- polar o-HfO2 with 12.5% of the cations replaced by Ce, (111) film at -2% biaxial strain, one quasi-random Hf28Ce4O64 cell: r²SCAN+rVV10 (remark: not checked against measurements) cell length a 5.221 Å, unit-cell parameter b 5.042 Å, lattice constant c 5.084 Å
- RuO2/o-HfO2/RuO2 stack in short circuit ((001)-oriented Pca2_1 film, O-terminated (100) electrodes), 8 cation planes thick, rutile RuO2 strained to fit the film, abrupt single-domain model, polarization counted from cubic fluorite: r²SCAN+rVV10 (remark: not checked against measurements; an electrode reconstructed) zero-field Pz of the mid-film structure (cubic fluorite reference) 38.6 μC/cm², εzz at the film center (relative to bulk at the same in-plane lattice) 0.4 %
- V_O in TaN(001)/a-HfO2/TaN(001) with 4.8×10¹⁴ cm⁻² extra O, 2.0 Å from the electrode's outer plane at interface 1, at a site bonded to 2 Hf + 1 Ta, 8.0×10¹³ per cm²: r2SCAN (remark: one site in one model; includes another atom's leaving its site; only metastable here; only its sign was checked against measurements) electron injection barrier shift (positive = EWF increase) -0.03 eV
- diamond cubic silicon in Fd-3m, complex of an As substitutional and a Zn substitutional, charge 0, spin 1/2, about Cs symmetry, nucleus: Si with 4 Si at 2.36 to 2.37 Å, 2.36 Å from the atom with the most spin, mean of 2 alike: DD-PBE0 on HSE06 geometries (remark: the isotropic part lacks core polarization) isotropic hyperfine constant a(²⁹Si) -7.27 MHz, anisotropic ²⁹Si hyperfine constant b (A∥ = a + 2b) -4.76 MHz
- bond scission of adsorbed CH2CH2I that gives C2H4* and I* on ruthenium (0001): harmonic transition-state theory on optB88-vdW//rev-vdW-DF2 (remark: the same calculation in rev-vdW-DF2 missed its lab check on barriers; no saddle, as the path falls straight to the products; a reactant or product has no intact minimum) common logarithm of the rate constant of the back reaction in s⁻¹ per site, at 300 °C and unit coverages -3.8
- (001) SnF4, reaction Sn* + F* + HCOOH(g) → Sn(HCOO)* + HF(g) at a top Sn atom (originally bonded to 6 F), 1.65 nm² cell: r²SCAN+rVV10 (remark: not checked against measurements) energy change on ligand uptake 0.00 eV
- Cu(acac)2(ads) on Cu(111), acac: acetylacetonate: rev-vdW-DF2 minimum Cu-Cu bond length between adsorbate and surface 2.41 Å, d_min(O–Cu), adsorbate O to surface Cu 2.05 Å, d_min(C–Cu), adsorbate C to surface Cu 2.33 Å, longest intra-adsorbate C-C bond length 1.51 Å, d_max(Cu-O) within the adsorbate 2.11 Å, d_max(C-O) within the adsorbate 1.30 Å
- low-density amorphous structure of InGaZnO4 at 4.75 grams per cubic centimetre, O atom (bonded to 1 In, 1 Ga and 2 Zn at 1.91 to 2.17 Å), defect-free, quenched sample 4: r²SCAN with semicore states (remark: such values missed their lab check; a learned potential made the glass) NQCC C_Q for ¹⁷O 3.29 MHz
- (101)-oriented alpha-cristobalite SiO2 with 4.9 Q3 Si-OH surface sites per nm², band of the O-H stretch of weakly hydrogen-bonded OH bonded to Si (2 modes per cell) at the reacting site before the step O-H* + HfBr4 → O-HfBr3* + HBr, 1.6 nm² cell: PBEsol (remark: such values missed their lab check in r2SCAN+rVV10) intensity-weighted harmonic frequency ΣI_iω_i/ΣI_i 3491 cm⁻¹
- Si-terminated fluorite CoSi2(111) joined to a like-terminated fluorite CoSi2(111) slab through 8.2 × 10¹⁴ atoms cm⁻² of sulfur, listed from the bottom up, close-packed rows parallel, the two leads aligned: r2SCAN (remark: an idealized interface) Bader charge per area on the S (positive = electron loss) -9.6 e/nm²
- SiIOC(CH3)(CHC(CH3)(O))_ad → acac_ad + SiI_ad on RuSi(110) (CsCl prototype, Ru/Si termination), acac: acetylacetonate: harmonic transition-state theory on RPBE//rev-vdW-DF2 log10 of the forward rate coefficient in s⁻¹ at 200 °C 4.1, log10 of the forward rate coefficient in s⁻¹ at 300 °C 5.4, log10 of the forward rate coefficient in s⁻¹ at 400 °C 6.4, common logarithm of the rate constant of the back reaction in s⁻¹ per site, at 300 °C and unit coverages 8.1
- monoclinic P21/c ZrO2, clamped to the polar phase's (101) plane at +1% biaxial strain, in its own lowest orientation: r²SCAN+rVV10 mean Bader charge on Zr atoms 2.68 e, mean Bader charge on O atoms -1.34 e
- surface reaction of acac ligands with adsorbed H2O to adsorbed Hacac and OH on Mo(111), Hacac: acetylacetone (enol), acac: acetylacetonate: rev-vdW-DF2 O-H bond length in the transition state (breaking bond) 1.30 Å, O-H bond length in the transition state (forming bond) 1.15 Å, absolute value of the transition-state imaginary frequency, frozen slab 406 cm⁻¹, q_Bader(ads) at the TS -1.54 e, zero-point vibrational energy correction to the forward reaction barrier -0.07 eV
- IrIn3 in P4_2/mnm, r2SCAN structure: LAK + Boltzmann transport with a constant relaxation time (remark: the same calculation in r2SCAN missed its lab check on Hall coefficients for a constant mean free path; the mean Hall coefficient's sign depends on the scattering that is assumed) weak-field ordinary Hall coefficient at 295 K with the magnetic field along the a axis -2.05 ×10⁻¹⁰ m³/C, normal Hall coefficient at 295 K in a weak magnetic field parallel to c (negative for n-type conduction) -24.6 ×10⁻¹⁰ m³/C, direction-averaged ordinary low-field Hall coefficient RH at 295 K (negative for electrons) -9.56 ×10⁻¹⁰ m³/C
- gas-phase dissociative electron attachment e⁻ + CoCp(C2H4)2 → Co(C2H4)2⁻ + Cp: PBE0-D3(BJ)//ωB97X-D3(BJ) (remark: not checked against measurements; the double hybrid and the other functionals disagree) thermodynamic threshold energy at 0 K 2.27 eV
- amorphous Ga2O3, O atom (neighbours Ga at 1.82 Å (which has 3 O), Ga at 1.88 Å (4 O), Ga at 2.09 Å (6 O); 3.05 Å from the defect) at interstitial H (charge 0; as a hydroxyl; nearest metals Ga at 2.1 Å, Ga at 2.4 Å, Ga at 2.6 Å, Ga at 2.9 Å and Ga at 3.4 Å): LAK on r²SCAN geometries (remark: not checked against measurements; a learned potential made the glass; this form is never the stable one in HSE06) ¹⁷O isotropic hyperfine coupling constant -72.0 MHz, smallest-magnitude ¹⁷O A-tensor principal component -57.0 MHz, ¹⁷O hyperfine coupling Ayy (intermediate-magnitude principal value) -57.0 MHz, principal ¹⁷O hyperfine coupling constant of largest magnitude -102 MHz
- aluminum nitride in P6_3mc, cleavage through a sheet of As on N sites in the (10-10) plane, wurtzite structure, 1.62 As per nm² or 1 per 4 primitive cells of the plane, neutral cell, cut between atomic planes 1.79 Å apart, with Al and N outermost on both sides: r2SCAN (remark: not checked against measurements) change in unrelaxed cleavage energy per As atom with respect to the pristine crystal -2.26 eV, ideal cleavage strength (rigid separation) 41.4 GPa, relative change in maximum cleavage stress compared with the pristine crystal -7.1 %
- S at the coincidence boundary between Rh (111) and hexagonal wurtzite AlN (000-1) terminated by N, substituting on the most compressed Rh site, one solute atom per 0.75 nm², matched at 4:3 surface cells, rotated by 30°, AlN strained by -0.1% and -0.1%: r2SCAN (remark: not checked against measurements; an idealized interface, with no sites tried inside the AlN) E_seg vs. substitutional solute in bulk Rh (E_seg < 0: segregation favored) -1.15 eV
- amorphous form of In2O3, O atom (of those within 4 Å) whose 1s level changes most at an O vacancy holding one H (charge +1): HSE06 ΔSCF on r²SCAN geometries (remark: not checked against measurements; a learned potential made the glass; without the cell's charged background, about 0.2 eV higher per unit of positive charge; some sites include a lasting rearrangement of the glass) average O 1s chemical shift from the mean oxygen binding energy in the defect-free film (12 sites) 0.05 eV, lowest of 12 site-resolved oxygen 1s binding-energy shifts, with the oxygen mean in the defect-free film taken as zero -0.42 eV, ΔBE(O 1s) relative to the O mean in the defect-free film (max of 12 sites) 0.58 eV, mean O 1s core-level binding-energy shift over the 7 sites bonded to 3 In (relative to the O mean in the defect-free film) -0.09 eV, mean O 1s core-level binding-energy shift over the 5 sites bonded to 4 In (relative to the O mean in the defect-free film) 0.26 eV
- amorphous Al2O3 surface with an OH density of 7.2 nm⁻², reaction [C4H4N]* + MoCl5 → Cl* + [C4H4N]MoCl4 at a full inhibitor layer of pyrrole (bound by pyrrole + OH* → C4H4N* + H2O; 2.7 per nm²), less one molecule per cell,, 1.11 nm² cell, gas at 10 Pa: transition-state theory on rev-vdW-DF2//r²SCAN+rVV10 (remark: not checked against measurements; in the adsorbed product the ligand only bridges to the surface; one patch of a glass that a learned potential made; the slab has a lower form; with estimated vibrations) Arrhenius activation energy for product desorption into the gas phase at 400 °C 0.87 eV, log10(k_des/s⁻¹) of the gaseous product at 400 °C 12.0
- gas-phase electron–CClBrI collision process yielding the CBrI⁺ fragment ion, a neutral Cl atom and 2 free electrons: B2GP-PLYP-D3(BJ)//ωB97X-D3(BJ) (remark: not checked against measurements) thermodynamic threshold energy at 0 K 11.36 eV
- amorphous In-Ga oxide (In:Ga = 1:5), O atom (bonded to 1 In and 2 Ga; 2.14 Å from the defect) at an O vacancy (charge +2; the missing O was bonded to 3 Ga; nearest metals Ga at 2.0 Å, Ga at 2.1 Å, Ga at 2.5 Å, In at 3.0 Å and Ga at 3.3 Å): LAK on r²SCAN geometries (remark: such values missed their lab check; a learned potential made the glass) NQCC C_Q for ¹⁷O 5.33 MHz
- the reaction 3 Mo(PF3)6(g) + 1/3 Si3H8(g) → Mo3Si(s) + 18 PF3(g) + 4/3 H2(g): rev-vdW-DF2 (remark: this method missed its lab check, putting depositions too far uphill) electronic reaction energy ΔEr 7.67 eV, thermodynamic driving force as ΔG of reaction at 200 °C, each gas at 1 bar -5.99 eV, thermodynamic driving force as ΔG of reaction at 300 °C, each gas at 1 bar -8.55 eV, thermodynamic driving force as ΔG of reaction at 400 °C, each gas at 1 bar -11.07 eV
- formation of the MoI2⁺/I⁻ ion pair in electron collisions with free MoI3 molecules: r²SCAN-D4//ωB97X-D3(BJ) (remark: not checked against measurements) thermodynamic threshold energy at 0 K 7.65 eV
- aqueous cleavage of the Si-O bond of SiF3-OSO2OH (a cluster model of SiO2 in sulfuric acid) by water (helped by H3PO4), 3 further explicit waters, etchant at 1 mol/L, associative path: PBE0-D3(BJ)/SMD//B3LYP-D4 (remark: this method missed its lab check; in ωB97M-V/SMD it lies below a neighboring minimum, so is no barrier from that side) ΔG(TS3, H transfer) vs. separated reactants at 25 °C -51.2 kJ mol⁻¹
- an O vacancy in amorphous In-Ga-Zn oxide (In:Ga:Zn = 2:3:1): DD-PBE0 (remark: a learned potential made the glass; not checked against measurements) standard deviation across sites of the minimum activation energy for a single vacancy jump, in the +2 charge state 0.49 eV
- electron-induced loss of a singly charged oxygen cation from gas-phase LuOCl leaving neutral LuCl and 2 free electrons: r²SCAN-D4//ωB97X-D3(BJ) (remark: not checked against measurements) thermodynamic threshold energy at 0 K 19.81 eV
- the bcc Mo(110) / fcc Rh(111) junction, listed from the bottom up, matched at 9:11 surface cells, strained by up to 2.2%, each crystal's close-packed rows turned from the last one's by 5°: LAK + Landauer transport (remark: the same calculation in r2SCAN missed its lab check; an idealized interface) specific resistance 1.02 fΩ m², mean probability of electron backscattering into the lower Mo for incidence from that side 45.5 %, average electron reflection coefficient, incident from the top Rh 74.3 %, Landauer–Büttiker conductance per unit area 0.5873 ×10¹⁵ S/m²
- SiMe3Cl adsorbed on β-Si3N4(0001) with 6.0 NH2 and 6.0 NH per nm², coverage 0.67 per nm², intact: RPA+rSE@PBEsol//r²SCAN+rVV10 (remark: not checked against measurements) energy of adsorption, negative when adsorption is favorable -0.40 eV
- amorphous In-Ga-Zn oxide (In:Ga:Zn = 3:1:1), H atom (neighbours In at 1.72 Å (which has 4 O), In at 2.18 Å (4 O); nearest O at 2.11 and 2.61 Å) at an O vacancy holding one H (charge 0; as H on metal; the missing O was bonded to 3 In and 1 Ga; nearest metals Ga at 1.6 Å, In at 2.3 Å, In at 2.5 Å, In at 3.6 Å and Ga at 3.8 Å): HSE06 on r²SCAN geometries (remark: not checked against measurements; a learned potential made the glass; it may ionize in a larger cell; this form is never the stable one in HSE06) A_iso(¹H) 80.7 MHz, principal hyperfine parameter Aii of ¹H (smallest in magnitude) 78.4 MHz, ¹H hyperfine coupling tensor principal component (intermediate in magnitude) 79.0 MHz, ¹H hyperfine coupling tensor principal component (largest in magnitude) 84.8 MHz
- gaseous YCp2(NCO): PBE0-D3(BJ) shortest Y-C distance, centre to ligand 2.615 Å, longest Y–C coordination distance at the Y center 2.627 Å, Y-N bond length (central atom to ligand) 2.186 Å, IAO charge on the central Y 1.32 e, Q_Bader of the central Y 2.03 e
- gas-phase reaction B(CF3)Cl2 → B(CF3)Cl + Cl: a collision-limit estimate on ωB97M(2)//PBE0-D3(BJ) (remark: not checked against measurements) log₁₀ of the upper-bound high-pressure-limit rate coefficient in s⁻¹ at 200 °C -39.3, log₁₀ of the upper-bound high-pressure-limit rate coefficient in s⁻¹ at 300 °C -29.4, log₁₀ of the upper-bound high-pressure-limit rate coefficient in s⁻¹ at 400 °C -22.5